DFT results

r2SCAN+rVV10 predicts that triclinic C20H26N4 in #2 has an electron m* at 9° relative to the a axis of 1.5 mₑ, an electron effective mass along a direction 19° from [1−1−1] of 8.2 mₑ and an electron effective mass along a direction 13° from [1−11] of 13 mₑ. r2SCAN meta-GGA gives orthorhombic Au2LaY in #38 an atomic volume of 25.8 Å³/atom. r2SCAN meta-GGA gives tetragonal AgCl2Li in #122 a n(Ag 4d) per atom summed over filled states of 9.9, a barycentre of the filled part of the Ag 4d band referenced to the valence band edge E_v of -1.57 eV, a n(Cl 3p) per atom summed over filled states of 5.7 and a barycentre of the filled part of the Cl 3p band referenced to the valence band edge E_v of -2.63 eV. r2SCAN meta-GGA gives monoclinic Ba2InSn2 in #12 an intensity reflection coefficient at 450 nm of 54 %, an intensity reflection coefficient at 550 nm of 52 %, an intensity reflection coefficient at 633 nm of 49 % and an intensity reflection coefficient at 650 nm of 49 %. r2SCAN meta-GGA predicts that tetragonal Hf4NbPd3 in #123 has an avg. Bader vol. (Hf) of 15.2 Å³, an avg. Bader vol. (Nb) of 21.0 Å³ and an avg. Bader vol. (Pd) of 22.1 Å³. r2SCAN+rVV10 gives monoclinic Se4TeTi in #10 an avg. Bader vol. (Ti) of 9.9 Å³, an avg. Bader vol. (Te) of 21.1 Å³ and an avg. Bader vol. (Se) of 30.0 Å³. r2SCAN meta-GGA predicts that RhPt6Cu in P4/mmm has a ρλ figure of merit along the worst transport axis of 8.97 ×10⁻¹⁶ Ω m² and a degree of transport spin polarisation of 16 %. r2SCAN meta-GGA gives tetragonal HfZn3Zr4 in #123 an electric field gradient V_zz at Hf of 4.26 ×10²¹ V/m², an electric field gradient asymmetry η at the hafnium nucleus of 0.00, a magnitude of the Hf quadrupole coupling constant of 347 MHz and a highest NQR transition frequency for Hf of 74.4 MHz.